| Formula | Symmetry | experiment | Theory | Result |
|---|---|---|---|---|
| hexagonal CoRu3 | P-6m2 | - | r2SCAN | largest atomic moment 1.82 μB; magnetisation 0.37 T; size of the spin polarisation at Fermi level 15.3 %; lead of parallel spins over the best other order 22 meV per magnetic atom |
| defect chalcopyrite mercury gallium telluride | - | density 6.42 g/cm³ (direct experimental density, not x-ray) | r2SCAN | density 6.17 g/cm³; energy above competing phases -20 meV/atom; cohesive energy 2.55 eV/atom |
| rhombohedral HfNb2C2 | R-3m | - | r2SCAN | volume 13.5 Å³/atom |
| monoclinic neodymium dititanate | P21 | Nd2Ti2O7 (P21/m): density 5850 kg/m³ | r2SCAN+U | density 6.03 g/cm³; energy above competing phases -31 meV/atom |